DFT results

the potassium ruthenium iodide K2RuI6 [No. 225] was studied in MACE-MPA-0 (machine-learned potential), where its enthalpy of formation equals -0.83 eV/atom.

the lithium barium copper phosphide LiBa2CuP2 [No. 187] was studied in PET-OMat-S (machine-learned potential) (remark: without LO-TO splitting), where its highest phonon wavenumber at q = 0 (without LO–TO splitting) equals 396 cm^-1.

Within PBEsol, the barium cobalt uranium oxide Ba2CoUO6 [No. 225] (remark: doubtful) is found to have a calculated Eg of 0.00 eV.

the magnesium hafnium carbide MgHf3C [No. 221] was studied in r2SCAN, where its enthalpy of formation equals -0.40 eV/atom.